DFT results

| compound | system | functional | remark | result |
|---|---|---|---|---|
| non-crystalline HfO₂ with 6.7 surface OH groups per square nanometer | reaction O-H* + Hf(OtBu)4 → O-Hf(OtBu)3* + tBuOH (Hf(OtBu)4 = tetrakis(tert-butoxo)hafnium) at a full inhibitor layer of butylphosphonic acid (bound by BuPO3H2 + OH* → PC4H10O3* + H2O; 3.3 per nm²), less one molecule per cell,, A = 1.19 nm², P = 10 Pa | transition-state theory on rev-vdW-DF2//r2SCAN+rVV10 | not checked against measurements; a surface atom is drawn up, over an unknown barrier; an unconfirmed saddle; one patch of a glass that a learned potential made; with estimated vibrations | common logarithm of the rate coefficient for the reverse process (per second) at 250 °C 11.9; lg of the reactive collision probability at the surface at 250 °C -9.0 |
| F-covered monoclinic ZrO₂(1̄11), 18.0 F atoms/nm² | reaction Zr(HCOO)* + F* + HCOOH(g) → Zr(HCOO)2* + HF(g) at a top Zr atom (originally bonded to already come out onto the surface, 6.4 Å from its site, and has 6 F), on a reconstructed surface, cell area 1.33 nm² | r2SCAN+rVV10 | not checked against measurements; includes a rearrangement of the surface; the surface has many rebuilt forms, and lower ones may exist; the surface is metastable, as it has a lower form | reaction energy ΔE for taking up the ligand -0.36 eV |
| gas-phase dissociation CuH(hfac) → Cu(hfac) + H | hfac: hexafluoroacetylacetonato | B2GP-PLYP-D3(BJ)//ωB97X-D3(BJ) | not checked against measurements; the double hybrid and the other functionals disagree | D_0 1.04 eV |
| bare Ru(0001) | reaction C2H5O* → C2H4O + H* at a full inhibitor layer of ethanol (bound by EtOH → C2H5O* + ½ H2; 5.7 per nm²), 1.57 nm² cell | transition-state theory on optB88-vdW//r2SCAN+rVV10 | r2SCAN+rVV10 missed its lab check on layers' densities and losses | Arrhenius activation energy of the forward reaction at 250 °C 0.53 eV; log10(kf/s⁻¹) at 250 °C 7.9; common logarithm of the rate coefficient for the reverse process (per second) at 250 °C 7.7; Arrhenius activation energy of the gaseous product's desorption step, 250 °C 1.12 eV; log10 k in s⁻¹ for the product desorption step at 250 °C 7.6 |